Formula	Symmetry	System	Functional	Density of states within about 0.2 eV of the Fermi level [states/eV per atom]	Spin polarisation near the Fermi level [%]	Largest spin moment on one atom [μB]
FeYS3	Pm-3m, No. 221	lattice parameters set to LaFeS3 values	r2SCAN meta-GGA	0.575	-64.28	2.927